Computed values

## Hf3V3C2N4 in P3m1
LDA results
electronic density of states near the Fermi level (within about 0.4 eV): 0.545 states/eV per atom

## Ge2SSe3 in P-1
r2SCAN results
electronic density of states near the Fermi level (within about 0.4 eV): 0.285 states/eV per atom

## LaCo4Al in Cmmm
PBEsol results
electronic density of states near the Fermi level (within about 0.4 eV): 1.289 states/eV per atom
spin polarization near E_F: -56.55 %
largest atomic spin magnetic moment: 1.107 Bohr magnetons

## Hf2Zr4B3C in C2
r2SCAN results
electronic density of states near the Fermi level (within about 0.4 eV): 0.533 states/eV per atom
max. Γ phonon freq. (computed cell): 586.4 cm^-1
ΔH_mix relative to HfZr2C2 (Immm) and HfZr2B2 (Immm): -2.295 meV per atom

## TaMo3Se7Te in P3m1, at 4.5 GPa
optB88-vdW results
electronic density of states near the Fermi level (within about 0.4 eV): 0.248 states/eV per atom

## orthorhombic NiGe in Pnma
OFR2 results
electronic density of states near the Fermi level (within about 0.4 eV): 0.320 states/eV per atom

## In5AlN4As2 in P3m1
PBEsol results
electronic density of states near the Fermi level (within about 0.4 eV): 0.191 states/eV per atom

## In2AlN2Sb in P3m1
PBEsol results
remark: doubtful
electronic density of states near the Fermi level (within about 0.4 eV): 0.203 states/eV per atom

## ScZrCoZn in P4mm
optB86b-vdW results
electronic density of states near the Fermi level (within about 0.4 eV): 0.829 states/eV per atom
spin polarization near E_F: -0.34 %
largest atomic spin magnetic moment: 0.765 Bohr magnetons

## SrLi3 in Pm-3m
WC results
electronic density of states near the Fermi level (within about 0.4 eV): 0.827 states/eV per atom

## paramontroseite VO2 in Pnma, +1.2% isotropic strain within the (010) plane
optB86b-vdW+SOC results
electronic density of states near the Fermi level (within about 0.4 eV): 0.531 states/eV per atom
largest atomic spin magnetic moment: 1.026 Bohr magnetons
max. abs. orbital moment on a single atom: 0.025 Bohr magnetons

## Nb10CoRh in C2/m, +3% isotropic strain within the (100) plane
PBEsol results
electronic density of states near the Fermi level (within about 0.4 eV): 0.989 states/eV per atom
total energy per atom referenced to zero strain: 24.02 meV per atom
mean in-plane normal stress in the tension-positive convention: 7.446 GPa

## CsRbO2Cl in Cm
HSEsol+SOC results
remark: doubtful: the average over energy may be far from the value at the Fermi level itself, and can even change the other way
electronic density of states near the Fermi level (within about 0.4 eV): 0.518 states/eV per atom

## TaSn3S5Te3 in Pm
SOGGA results
electronic density of states near the Fermi level (within about 0.4 eV): 0.244 states/eV per atom

## Hf2Zr8CuAu in I4/mmm
SOGGA results
electronic density of states near the Fermi level (within about 0.4 eV): 1.075 states/eV per atom
ΔH_mix relative to HfZr4Cu (P4/mmm) and HfZr4Au (P4/mmm): 4.715 meV per atom

## FeCu2Pt in P4/mmm
rev-vdW-DF2 results
electronic density of states near the Fermi level (within about 0.4 eV): 0.903 states/eV per atom
spin polarization near E_F: -69.13 %
largest atomic spin magnetic moment: 2.925 Bohr magnetons

## NbRh2Zn in Fmmm
LDA results
electronic density of states near the Fermi level (within about 0.4 eV): 0.409 states/eV per atom

## Al6AsPS4 in C2/m
r²SCAN+SOC results
electronic density of states near the Fermi level (within about 0.4 eV): 0.263 states/eV per atom

## GaBi in P4/nmm
sX-LDA results
remark: doubtful
electronic density of states near the Fermi level (within about 0.4 eV): 0.244 states/eV per atom

## TaRh in P4/mmm
MS-B86bl results
electronic density of states near the Fermi level (within about 0.4 eV): 0.751 states/eV per atom

## Sr2Mg2Ag4AlIn3 in Cm
PBEsol results
electronic density of states near the Fermi level (within about 0.4 eV): 0.418 states/eV per atom
Voigt–Reuss–Hill shear modulus: 24.03 GPa
E_VRH: 62.42 GPa
max. Γ phonon freq. (computed cell): 255.7 cm^-1
ΔH_mix relative to SrMgAg2In2 (P-3m1) and SrMgAg2Al2 (P-3m1): 2.137 meV per atom
Poisson's ratio (Voigt–Reuss–Hill average): 0.299

## Ti4CoCuAl4 in Amm2
PBEsol results
electronic density of states near the Fermi level (within about 0.4 eV): 0.797 states/eV per atom
Voigt–Reuss–Hill shear modulus: 68.53 GPa
E_VRH: 175.3 GPa
max. Γ phonon freq. (computed cell): 342.6 cm^-1
ΔH_mix relative to Ti2CoAl2 (I4mm) and Ti2CuAl2 (I4mm): 12.81 meV per atom
Poisson's ratio (Voigt–Reuss–Hill average): 0.279

## ScPdSi in P-6m2
vdW-DF3-opt1 results
electronic density of states near the Fermi level (within about 0.4 eV): 0.430 states/eV per atom

## CaFe2SiP in I4mm
HSE06 results
electronic density of states near the Fermi level (within about 0.4 eV): 0.367 states/eV per atom
max. Γ phonon freq. (computed cell): 445.9 cm^-1